First-principles data

Q: What does DFT-LDA give for TaVSi [P-62m] (remark: doubtful: it includes the strain energy of another functional's geometry)?
A: The energy of formation is -0.55 eV/atom.

Q: What does GGA-PBEsol give for Hf5Ti3Ta6 [Pm]?
A: The energy of formation is 0.11 eV/atom.

Task: estimate the BEEF-vdW result for Sc4InGaN2 [P-6m2].
Answer: energy of formation -1.17 eV/atom

Task: estimate the rev-vdW-DF2 result for TiMoReS6 [Cm].
Answer: energy of formation -1.04 eV/atom

Q: What does r2SCAN+D4 give for CaO2 [Pa-3]?
A: The energy of formation is -2.17 eV/atom.
In experiments on CaO2 (I4/mmm), the formation enthalpy is -157.5 kcal/mol.

Task: estimate the HSE result for CaRhH6 [R-3m] (remark: doubtful: it includes the strain energy of another functional's geometry).
Answer: energy of formation -0.20 eV/atom

Q: What does r2SCAN+D3(BJ) give for Ba3Al2Se6 [I4/mmm] (remark: doubtful: it includes the strain energy of another functional's geometry)?
A: The energy of formation is -1.73 eV/atom.

Task: estimate the SevenNet-0 (machine-learned potential) result for CdBe7S5Se3 [P3m1].
Answer: energy of formation -0.86 eV/atom

Q: What does WC give for RbIn3I4 [Cmmm]?
A: The energy of formation is -0.80 eV/atom.

Task: estimate the HSE result for Pb4Cd2Se3Te3 [Cm].
Answer: energy of formation -0.49 eV/atom

Q: What does HSE give for Au3GaTe4 [I-42m]?
A: The energy of formation is -0.15 eV/atom.

Task: estimate the HSE result for Ag3GeTe4 [Pmn21] (remark: doubtful: it includes the strain energy of another functional's geometry).
Answer: energy of formation -0.12 eV/atom

Task: estimate the HSE result for Sc4CoAg2Ga [R-3m].
Answer: energy of formation -0.31 eV/atom

Task: estimate the HSE06+D3(BJ) result for C7H5NTe5 [P-1] (remark: doubtful: it includes the strain energy of another functional's geometry).
Answer: energy of formation 0.40 eV/atom

Task: estimate the r²SCAN result for MgPd5Cu2 [I4/mmm].
Answer: energy of formation -0.29 eV/atom

Task: estimate the r²SCAN result for InGa5P3Sb3 [P3m1].
Answer: energy of formation -0.24 eV/atom